At the rev-vdW-DF2 level, AlSbSe4 (space group P2/m) shows a mean distance d_avg of the 6 nearest atoms from the Sb site of 2.730 angstrom.